Simulation summary

When the (10-11) surface of Au3Ag3Ga in P63/m (7.6 Å film) is calculated with MS-B86bl, the density of electronic states g(E) within roughly 0.2 eV on either side of the Fermi level is 0.406 states/eV per atom. We ran TASK on a slab cut parallel to the (010) plane of ZrRuIn (thickness ≈ 12 Å, indexed as {001} in the underlying tetragonal cell) and found that its density of electronic states g(E) within roughly 0.2 eV on either side of the Fermi level is 0.734 states/eV per atom. When a sheet of ZrSn3Se8 in P2/m (1 layer) is calculated with rVV10, the density of electronic states g(E) within roughly 0.2 eV on either side of the Fermi level is 0.141 states/eV per atom. When Ti4AuAsN2 in P-6m2 is calculated with r²SCAN, the density of electronic states g(E) within roughly 0.2 eV on either side of the Fermi level is 0.429 states/eV per atom. When a (110)-oriented B2 USb surface (7.8 Å slab) is calculated with MGGAC, the density of electronic states g(E) within roughly 0.2 eV on either side of the Fermi level is 0.545 states/eV per atom, the spin polarisation of the electronic states near the Fermi level is 54.34 % and the maximum local spin moment is 2.900 μB. We ran PBEsol on a (100) film of RhAs (about 11 Å thick) and found that its density of electronic states g(E) within roughly 0.2 eV on either side of the Fermi level is 0.637 states/eV per atom. When the (10-10) surface of PtNi5 in P-3m1 (6.6 Å film) is calculated with r²SCAN, the density of electronic states g(E) within roughly 0.2 eV on either side of the Fermi level is 1.004 states/eV per atom, the spin polarisation of the electronic states near the Fermi level is -64.84 % and the maximum local spin moment is 1.039 μB. When an atomically thin sheet of ZrV2SnSe8 in C2 (1-layer) is calculated with r2SCAN+D3(BJ), the density of electronic states g(E) within roughly 0.2 eV on either side of the Fermi level is 0.284 states/eV per atom, the spin polarisation of the electronic states near the Fermi level is 65.67 % and the maximum local spin moment is 1.424 μB. We ran r²SCAN on a (110)-oriented Pd5Au4Bi surface in P4/mmm (7.1 Å slab) and found that its density of electronic states g(E) within roughly 0.2 eV on either side of the Fermi level is 0.563 states/eV per atom. When a (110)-oriented Y8IrZn2 surface in C2/m (9.6 Å slab) is calculated with vdW-DF3-opt1, the density of electronic states g(E) within roughly 0.2 eV on either side of the Fermi level is 1.278 states/eV per atom. When a (100)-oriented TaNbSn surface in I4mm (5.3 Å slab) is calculated with r2SCAN+SOC, the density of electronic states g(E) within roughly 0.2 eV on either side of the Fermi level is 0.880 states/eV per atom. We ran HSEsol on a (0001)-oriented Nb2Mo3 surface in R-3m (9.2 Å slab) and found that its density of electronic states g(E) within roughly 0.2 eV on either side of the Fermi level is 0.843 states/eV per atom. When Ru2CoAl3 in P4/mmm is calculated with r2SCAN+SOC, the density of electronic states g(E) within roughly 0.2 eV on either side of the Fermi level is 0.597 states/eV per atom. When a (001)-oriented La2HfZrPt2 surface in Ibam (9.3 Å slab) is calculated with HISS, the density of electronic states g(E) within roughly 0.2 eV on either side of the Fermi level is 0.819 states/eV per atom. We ran PBEsol on the (11-20) surface of ScVB4 in P6/mmm (9.1 Å film) and found that its density of electronic states g(E) within roughly 0.2 eV on either side of the Fermi level is 0.308 states/eV per atom. We ran HSE06 on a slab cut parallel to the (010) plane of AlCu (~8 Å thick, indexed on the ordered crystal's axes, outermost Al replaced by Sn) and found that its density of electronic states g(E) within roughly 0.2 eV on either side of the Fermi level is 0.197 states/eV per atom.